Task: estimate the CCSD(T)//ωB97X-D3(BJ) result for the gas-phase oxidative addition Rh(MeCp) + CH4 → RhH(MeCp)(CH3) (remark: the same calculation in ωB97M-V missed its lab check on transition metals' reaction enthalpies).
Answer: heat of reaction ΔH at 298 K -85.7 kJ mol⁻¹

Task: estimate the PW6B95-D3(BJ)//ωB97X-D3(BJ) result for the gas-phase abstraction Ru(cymene)(chd) + CH3 → Ru(cyclo[C(CH(CH2)(CH3))CHCHC(CH3)CHCH])(chd) + CH4 (chd: 1,3-cyclohexadiene, cymene: p-cymene) (remark: the same calculation in ωB97M-V missed its lab check on transition metals' reaction enthalpies).
Answer: heat of reaction ΔH at 298 K -19.3 kJ mol⁻¹

Task: estimate the ωB97M-V//ωB97X-D3(BJ) result for the vapor-phase ligand metathesis of MoO2Cl2 with BBr3 giving MoO2BrCl and BBr2Cl (remark: not checked against measurements).
Answer: heat of reaction ΔH at 298 K -15.8 kJ mol⁻¹, reaction Gibbs energy ΔrG at 100 °C and 1 bar -21.1 kJ mol⁻¹, reaction Gibbs energy ΔrG at 200 °C and 1 bar -22.5 kJ mol⁻¹, reaction Gibbs energy ΔrG at 300 °C and 1 bar -23.9 kJ mol⁻¹ and reaction Gibbs energy ΔrG at 400 °C and 1 bar -25.3 kJ mol⁻¹

Q: What does PW6B95-D3(BJ)//ωB97X-D3(BJ) give for the gas-phase protolysis SiH(N(CH3)2)3 + PH3 → CH3N(CH3)SiH(PH2)N(CH3)CH3 + HN(CH3)2?
A: The heat of reaction ΔH at 298 K is 48.4 kJ mol⁻¹.

Task: estimate the PW6B95-D3(BJ)//ωB97X-D3(BJ) result for the abstraction reaction RuOF4 + GeH3 → RuOF3 + GeH3F in the gas phase (remark: the same calculation in ωB97M-V missed its lab check on transition metals' reaction enthalpies).
Answer: heat of reaction ΔH at 298 K -251.8 kJ mol⁻¹

Q: What does CCSD(T)//ωB97X-D3(BJ) give for the reaction of TiF4 with PH3 to form Ti(PH2)F3 and HF in the gas phase (remark: the same calculation in ωB97M-V missed its lab check on transition metals' reaction enthalpies)?
A: The heat of reaction ΔH at 298 K is 142.0 kJ mol⁻¹.

Task: estimate the PBE0-D3(BJ)//ωB97X-D3(BJ) result for the vapor-phase ligand metathesis of Mo(CH3)3F3 with Al(CH3)3 giving Mo(CH3)4F2 and Al(CH3)2F (remark: not checked against measurements).
Answer: heat of reaction ΔH at 298 K -76.1 kJ mol⁻¹

Q: What does PW6B95-D3(BJ)//ωB97X-D3(BJ) give for the reaction of Si(CH3)4 with CH3OH to form Si(CH3)3(OCH3) and CH4 in the gas phase?
A: The heat of reaction ΔH at 298 K is -110.1 kJ mol⁻¹.